Simulation summary

## CH3OH adsorbed on Mo(110) precovered with 4.5 N(CH3)2 per nm², 1.12 nm² cell
RPBE//rev-vdW-DF2 results
remark: the same calculation in rev-vdW-DF2 missed its lab check on clean surfaces
adsorbate binding energy (negative = attractive): 0.21 eV

## Zn(C$_2$H$_5$)$_2$ on Ir(111) in the presence of preadsorbed acac (3.1 ligands/nm²), 1.61 nm² cell, acac: acetylacetonate
RPBE//rev-vdW-DF2 results
remark: the same calculation in rev-vdW-DF2 missed its lab check on clean surfaces; it may split as it lands; the layer has a lower arrangement that the search missed; the search may have missed a lower arrangement of the layer
adsorbate binding energy (negative = attractive): 0.23 eV